DFT (PBEsol) gives Lu₂Y₂GaN₅ (R3̄m) a computed minimum vertical band gap of 1.000 eV.